First-principles data

compound; symmetry; system; theory; remark; relaxation energy in charge state +2, from the equilibrium geometry of charge state +1 [eV]; Huang–Rhys factor S for relaxation in charge state +2 from the geometry of charge state +1; effective vibrational energy ħΩ of the charge +2 state along the +2/+1 configuration coordinate [meV]; relaxation energy in charge state +1, from the equilibrium geometry of charge state +2 [eV]; Huang–Rhys factor S for relaxation in charge state +1 from the geometry of charge state +2; effective vibrational energy ħΩ of the charge +1 state along the +2/+1 configuration coordinate [meV]
monoclinic hafnium(IV) oxide; P21/c; molybdenum at the hafnium position (MoHf), net spin moment: 0 μB for charge +2, 1 μB for charge +1; r2SCAN; such values missed their lab check; 0.80; 16; 41; 0.87; 17; 42